Calculated properties

α-cristobalite SiO2(101) with 4.9 single silanols per nm², reaction O-SiMe2(OMe)* + H2O → O-SiMe2(OH)* + MeOH (co-reactant's ligand exchange; following O-H* + SiMe2(OMe)2 → O-SiMe2(OMe)* + MeOH; the grafted Si is bonded to one O of the surface), 1.63 nm² cell by transition-state theory on rev-vdW-DF2//r2SCAN+rVV10 (remark: r2SCAN+rVV10 missed its lab check on barriers; a higher saddle may lie on the way) -> log10 of the reaction rate per free site (s⁻¹) from the gas phase at 1 Torr and 100 °C -5.7, log10 of the reaction rate per free site (s⁻¹) from the gas phase at 1 Torr and 200 °C -4.3, log10 of the reaction rate per free site (s⁻¹) from the gas phase at 1 Torr and 300 °C -3.4, log10 of the reaction rate per free site (s⁻¹) from the gas phase at 1 Torr and 400 °C -2.7, log_10 k(100 °C) for barrier crossing by the adsorbed reactant (k in s⁻¹) -3.8, log_10 k(200 °C) for barrier crossing by the adsorbed reactant (k in s⁻¹) -0.6